Computed values

- Co-Ni-Al compound Co2NiAl (space group P4/mmm), -3% uniaxial strain along [110], other dimensions held: r2SCAN+rVV10 total magnetic moment per atom 0.8 μ_B/atom
- ZnC4H4Se2S2 (space group C2): PET-MAD-S 1.6 (machine-learned potential) transverse acoustic velocity v_T in polycrystalline form 2.026 km s⁻¹, θ_D from the mean sound velocity 256.2 K